DFT results

Mg4NbRh5 [P4/mmm], (101) surface, 12.2 Å film by HSE12 (remark: doubtful: it includes the strain energy of another functional's geometry) -> surface energy 2.03 J/m2
SrOs2O6 [P-31m], (10-11) face, 10.2-Å-thick slab by HSE06 -> calculated band gap 0.21 eV
Sr2Au3Al4Sb [P-4m2], In substituting for Au (4-fold site), 1 in 12 by HSE06 -> density of states within about 0.4 eV of the Fermi level 0.342 states/eV per atom
Cs4Li3AgTi2Te8 [C2] by r²SCAN (remark: doubtful: it includes the strain energy of another functional's geometry) -> energy of mixing from Cs2Li2TiTe4 and Cs2Ag2TiTe4 in the C222 structure 0.477 meV/atom
UCrO4 [P2_1/c], (001) face, 8.0-Å-thick slab by r²SCAN (remark: doubtful) -> largest spin moment on one atom 2.847 μB
Hf5AlPb2 [I4/mcm], (101) face, 7.4-Å-thick slab by PBEsol -> work function 3.76 eV
AgBS2 [C2/c], (001) face, 6.9-Å-thick slab by HSE06 -> ionization potential 6.95 eV
Fe3Si4 [C2/m], (010) surface, 3.6 Å film by r²SCAN+rVV10 -> work function 4.49 eV
Pt2Pd8Sn [C2/m], (001) face, 5.9-Å-thick slab by PBEsol -> work function 5.10 eV
CdCu2O3 [P2/m] by PBEsol (remark: doubtful: it relaxed to a cell whose proportions differ from the given one's by over 8%) -> density of states within about 0.4 eV of the Fermi level 0.315 states/eV per atom
Mg5Au6Ga [C2/m], neutral Mg on the Au site (next to 6 Au, 1 Ga and 7 Mg), supercell of 24 atoms by LDA+SOC (remark: doubtful) -> density of states within about 0.4 eV of the Fermi level 0.313 states/eV per atom
NbVSi [Pnma], (001) face, 3.9-Å-thick slab by N12 (remark: doubtful: it includes the strain energy of another functional's geometry) -> surface energy 3.16 J/m2
Mg15Sc [P-6m2], neutral H interstitial, 48-atom cell, Sc-rich by HSE06 (remark: doubtful: it includes the strain energy of another functional's geometry) -> formation energy -0.24 eV
TiRh3 [Pm-3m], Al substituting for Ti, 1 in 8 by r²SCAN+SOC (remark: doubtful: it includes the strain energy of another functional's geometry) -> substitution energy 0.65 eV
BaSe3 (barium triselenide) [Cmcm], (001) face, 8.8-Å-thick slab by HSE06 -> surface energy 0.21 J/m2
Zr6RhAl2 [P-62m] by PBEsol -> density of states within about 0.4 eV of the Fermi level 1.001 states/eV per atom
UAl3 [Pm-3m], Si substituting for Al, 1 in 24 by PBEsol (remark: not the ground state) -> density of states within about 0.4 eV of the Fermi level 1.564 states/eV per atom, spin polarisation near the Fermi level 42.39 %, largest spin moment on one atom 1.696 μB
Sc6GeAs2Te3 [P-1], neutral As on the Te site (site 2 of 2), vs. pure elements, 36 atoms/cell by MACE-MPA-0 (machine-learned potential) -> formation energy -0.02 eV
TiPdP [Pnma], (001) face, 7.3-Å-thick slab by MS-B86bl (remark: doubtful: it includes the strain energy of another functional's geometry) -> surface energy 1.68 J/m2
SnGe2Si4 [R3m], neutral Si vacancy (site 5 of 8), 42-atom cell by HSE06 (remark: doubtful: a label or description may not fit the structure that was computed) -> calculated gap between filled and empty levels 0.000 eV
Rb2LiCrBr6 [P-3m1], (10-10) face, 18.9-Å-thick slab by HSE06 -> ionization potential 6.48 eV
Al11InP2Sb10 [Amm2] by BEEF-vdW -> hole mass (harmonic mean over directions) 0.293 m_e
AuAgCuIn3 [C2/m] by PBEsol (remark: without LO-TO splitting) -> highest zone-center phonon 201 cm-1
Cr2Fe [Fmmm] by vdW-DF -> calculated band gap 0.00 eV